Calculated properties

Compound	Space group	Functional	Formation energy [eV/atom]
Zr4B2SbS	P-6m2, No. 187	vdW-DF	-1.01
ikunolite (Bi4S3)	R-3m	DFT (LDA)	-0.36